DFT results

According to r2SCAN+rVV10, rock salt Zn0.67Mg0.33O with S on 4.17% of the anion sites (0 GPa, Zn₃₂Mg₁₆O₄₆S₂ quasirandom supercell, single configuration) has an average Bader charge of Zn of 1.30 e, an average Bader charge of Mg of 1.75 e, an average Bader charge of O of -1.47 e and an average Bader charge of S of -1.04 e.
According to r2SCAN+rVV10, h-BN-like ZnS with 50% Cd substitution on the cation sublattice, layers constrained to be planar (0 GPa, Zn₂₄Cd₂₄S₄₈ quasirandom supercell, single configuration) has an average Bader charge of Zn of 1.00 e, an average Bader charge of Cd of 0.98 e and an average Bader charge of S of -0.99 e.
At the r2SCAN+rVV10 level, wurtzite ZnO with Zr on 4.17% of the cation sites and compensating vacancies on 4.17% of the cation sites (stress-free, one quasi-random Zn44Zr2O48 cell) shows an average Bader charge of Zn of 1.29 e, an average Bader charge of Zr of 2.55 e and an average Bader charge of O of -1.29 e.
At the r2SCAN+rVV10 level, wurtzite ZnO containing 25 at.% cadmium relative to total cations ((0001) film, -3% biaxial strain, one Zn₃₆Cd₁₂O₄₈ SQS) shows an average Bader charge of Zn of 1.28 e, an average Bader charge of Cd of 1.21 e and an average Bader charge of O of -1.26 e.
According to r2SCAN+rVV10, ZnO, layered hexagonal, buckling suppressed by constraint, cation-site dopants Li (4.17%) and Al (4.17%) (0 GPa, Zn₄₄Li₂Al₂O₄₈ quasirandom supercell, single configuration) has an average Bader charge of Zn of 1.31 e, an average Bader charge of Li of 0.90 e, an average Bader charge of Al of 2.58 e and an average Bader charge of O of -1.35 e.